Computed values

cubic PbZrBa$_2$O$_6$ [Fm$\bar{3}$m], +1.5% biaxial strain in (111), no Poisson relaxation by DFT-PBEsol → computed band gap 2.02 eV